Calculated properties

With r²SCAN+rVV10 with HSE06 band edges, we obtain for hexagonal Ti (10-10)/orthorhombic AlGaN2 (010) [wurtzite (10-10)], lattice match 2 (remark: this method failed a lab check: a barrier's change between two metals on one substrate) a Schottky barrier height for electrons of 1.74 eV and a Schottky barrier height for holes of 2.65 eV.
With r²SCAN with HSE06 band edges, we obtain for ZrN deposited on BAs (110) (remark: this method failed a lab check: a barrier's change between two contacts on one III–V crystal; this method failed a lab check: a barrier's change between two nitrides or other such compounds on Si or Ge) a Schottky barrier height for electrons of 1.37 eV and a Schottky barrier height for holes of 0.395 eV.
Calculations on cubic TbHg (100)/tetragonal SnO2 (100) with r²SCAN+rVV10 with HSE06 band edges (remark: this method failed a lab check: a barrier's change between two metals on one substrate; 4f levels left out) yield a Schottky barrier height for electrons of -0.773 eV and a Schottky barrier height for holes of 3.63 eV.
With r²SCAN+rVV10 with HSE06 band edges, we obtain for I4/mcm Nb5Si3(100) on Fm-3m LiCl(100) (remark: this method failed a lab check: a barrier's change between two metals on one substrate) a Schottky barrier height for electrons of 3.53 eV and a Schottky barrier height for holes of 4.36 eV.
Calculations on orthorhombic Ru5Si3 (010)/cubic ZnS (100) with r²SCAN+rVV10 with HSE06 band edges (remark: this method failed a lab check: a barrier's change between two metals on one substrate) yield a Schottky barrier height for electrons of 1.63 eV and a Schottky barrier height for holes of 1.78 eV.
Calculations on Pt (111)/ML α-In2Se3 (octahedral In down) with r²SCAN+rVV10 with HSE06 band edges (remark: the sheet didn't stay whole; this method failed a lab check: a barrier's change between two contacts, against spectra) yield a Schottky barrier height for electrons of -0.105 eV and a Schottky barrier height for holes of 1.64 eV.
Experimentally, Pt on GaAs has a Schottky barrier for electrons of 0.9 eV (300 K, n-type) and a Schottky barrier for holes of 0.48 eV (p-type, vacuum-cleaved surface, capacitance-voltage). With r²SCAN with HSE06 band edges, we obtain for Pt deposited on GaAs (110) (remark: this method failed a lab check: a barrier's change between two contacts on one III–V crystal; this method failed a lab check: a barrier's change between two nitrides or other such compounds on Si or Ge) a Schottky barrier height for electrons of 0.695 eV and a Schottky barrier height for holes of 0.530 eV.
Calculations on a Ta (110)/brookite-structured TiO2 (110) stack with r²SCAN+rVV10 with HSE06 band edges yield a Schottky barrier height for electrons of 0.267 eV.
With r²SCAN+rVV10 with HSE06 band edges, we obtain for monolayer PtSe2 on NiAl(110) (remark: this method failed a lab check: a barrier's change between two contacts, against spectra) a Schottky barrier height for electrons of 1.03 eV and a Schottky barrier height for holes of 0.716 eV.
Calculations on I4/mmm TiAl3(001) on Fm-3m NaCl(100) with r²SCAN+rVV10 with HSE06 band edges (remark: this method failed a lab check: a barrier's change between two metals on one substrate) yield a Schottky barrier height for electrons of 1.20 eV and a Schottky barrier height for holes of 5.49 eV.
With r²SCAN+rVV10 with HSE06 band edges, we obtain for rhombohedral Pt3Te4 (0001)/rock-salt KH (110), lattice match 2 (remark: this method failed a lab check: a barrier's change between two metals on one substrate) a Schottky barrier height for electrons of 3.48 eV and a Schottky barrier height for holes of 1.03 eV.
With r²SCAN+rVV10 with HSE06 band edges, we obtain for a Ta (110)/Al-terminated LiAlO2 (101) stack a Schottky barrier height for electrons of 2.60 eV.
Calculations on hexagonal Tc (10-10)/hexagonal BeO (10-10) with r²SCAN+rVV10 with HSE06 band edges (remark: this method failed a lab check: a barrier's change between two metals on one substrate) yield a Schottky barrier height for electrons of 4.90 eV and a Schottky barrier height for holes of 4.69 eV.
Calculations on β-MoTe2 (001)/cubic K2Se (111) with r²SCAN+rVV10 with HSE06 band edges (remark: this method failed a lab check: a barrier's change between two metals on one substrate) yield a Schottky barrier height for electrons of 2.52 eV and a Schottky barrier height for holes of 0.437 eV.
With r²SCAN+rVV10 with HSE06 band edges, we obtain for α-Al (100)/B1 NaI (110), lattice match 4 (remark: this method failed a lab check: a barrier's change between two metals on one substrate) a Schottky barrier height for electrons of 2.16 eV and a Schottky barrier height for holes of 2.30 eV.
Calculations on Pnma TiSi(110) on Fd-3m C(110), fit 3 with r²SCAN+rVV10 with HSE06 band edges (remark: this method failed a lab check: a barrier's change between two metals on one substrate) yield a Schottky barrier height for electrons of 3.99 eV and a Schottky barrier height for holes of 1.32 eV.
With r²SCAN+rVV10 with HSE06 band edges, we obtain for tetragonal MnPd (001)/rock-salt MgO (100) (remark: this method failed a lab check: a barrier's change between two metals on one substrate) a Schottky barrier height for electrons of 1.64 eV and a Schottky barrier height for holes of 5.05 eV.
With r²SCAN+rVV10 with HSE06 band edges, we obtain for Fm-3m Co2MnSi(111) on P-3m1 MgO2H2(0001) (remark: this method failed a lab check: a barrier's change between two metals on one substrate) a Schottky barrier height for electrons of 1.94 eV and a Schottky barrier height for holes of 4.61 eV.
Calculations on bcc Mo (110)/orthorhombic SrZnO2 (100) with r²SCAN+rVV10 with HSE06 band edges (remark: this method failed a lab check: a barrier's change between two metals on one substrate) yield a Schottky barrier height for electrons of 1.93 eV and a Schottky barrier height for holes of 1.93 eV.
Calculations on hexagonal MoC (10-10)/tetragonal SnO2 (110) with r²SCAN+rVV10 with HSE06 band edges (remark: this method failed a lab check: a barrier's change between two metals on one substrate) yield a Schottky barrier height for electrons of -0.0974 eV and a Schottky barrier height for holes of 2.95 eV.
With r²SCAN+rVV10 with HSE06 band edges, we obtain for α-Al (100)/orthorhombic AlInN2 (010) [wurtzite (10-10)] (remark: this method failed a lab check: a barrier's change between two metals on one substrate) a Schottky barrier height for electrons of 0.421 eV and a Schottky barrier height for holes of 2.09 eV.
Calculations on Hf(0001) on Sr-ended SrHfO3(010) (orthorhombic perovskite structure) with r²SCAN+rVV10 with HSE06 band edges yield a Schottky barrier height for electrons of 1.21 eV.
Calculations on 1T-PdTe2 (0001)/fluorite-type HgF2 (111) with r²SCAN+rVV10 with HSE06 band edges (remark: this method failed a lab check: a barrier's change between two metals on one substrate) yield a Schottky barrier height for electrons of 0.0124 eV and a Schottky barrier height for holes of 2.47 eV.
With r²SCAN+rVV10 with HSE06 band edges, we obtain for a Ti (0001)/LaScO3 (001) stack a Schottky barrier height for electrons of 1.09 eV.
With r²SCAN+rVV10 with HSE06 band edges, we obtain for α-W (110)/pyrochlore Gd2Sn2O7 (110) (remark: this method failed a lab check: a barrier's change between two metals on one substrate; 4f levels left out) a Schottky barrier height for electrons of 0.674 eV and a Schottky barrier height for holes of 3.88 eV.
With r²SCAN+rVV10 with HSE06 band edges, we obtain for P6/mmm HfB2(0001) on Fm-3m K2Se(111) (remark: this method failed a lab check: a barrier's change between two metals on one substrate) a Schottky barrier height for electrons of 2.52 eV and a Schottky barrier height for holes of 0.442 eV.
With r²SCAN+rVV10 with HSE06 band edges, we obtain for orthorhombic PtSi (100)/hexagonal AlN (0001)B, lattice match 3 (remark: this method failed a lab check: a barrier's change between two metals on one substrate) a Schottky barrier height for electrons of 2.52 eV and a Schottky barrier height for holes of 3.12 eV.
Calculations on tetragonal Hf2Si (001)/cubic CaS (100) with r²SCAN+rVV10 with HSE06 band edges (remark: this method failed a lab check: a barrier's change between two metals on one substrate) yield a Schottky barrier height for electrons of 0.124 eV and a Schottky barrier height for holes of 3.27 eV.
With r²SCAN with HSE06 band edges, we obtain for Re deposited on InGaAs2 (110) (remark: this method failed a lab check: a barrier's change between two contacts on one III–V crystal; this method failed a lab check: a barrier's change between two nitrides or other such compounds on Si or Ge) a Schottky barrier height for electrons of -0.304 eV and a Schottky barrier height for holes of 0.823 eV.
Calculations on cubic LaRu2 (110)/orthorhombic AlGaN2 (100) [wurtzite (11-20)] with r²SCAN+rVV10 with HSE06 band edges (remark: this method failed a lab check: a barrier's change between two metals on one substrate) yield a Schottky barrier height for electrons of 2.09 eV and a Schottky barrier height for holes of 2.29 eV.
Calculations on L12 NbIr3 (100)/orthorhombic CaZrO3 (010) with r²SCAN+rVV10 with HSE06 band edges (remark: this method failed a lab check: a barrier's change between two metals on one substrate) yield a Schottky barrier height for electrons of 2.05 eV and a Schottky barrier height for holes of 3.58 eV.
Calculations on cubic NbC (100)/rhombohedral BaSnF6 (10-10) with r²SCAN+rVV10 with HSE06 band edges (remark: this method failed a lab check: a barrier's change between two metals on one substrate) yield a Schottky barrier height for electrons of 0.916 eV and a Schottky barrier height for holes of 6.84 eV.